DFT results

crystal	case	theory	energy of the slab's highest occupied state with respect to vacuum prior to reaction [eV]	lowest unoccupied eigenvalue of the slab prior to the step (E_vac = 0) [eV]	change in outward dipole moment per cell from the initial surface to the transition state [e Å]
α-cristobalite SiO2(101) with 4.9 single silanols per nm²	reaction O-Zr(NEtMe)3* → O-ZrH(NEtMe)2* + MeN=CHMe (β-hydride elimination; following O-H* + Zr(NEtMe)4 → O-Zr(NEtMe)3* + HNEtMe; the grafted Zr is bonded to one O and one OH of the surface), 1.63 nm² cell	r²SCAN+rVV10	-4.76	-1.18	0.28